Simulation summary

At the r²SCAN level, PtCdPb (Pnma) shows a magnetization M of 0.00 μB/atom.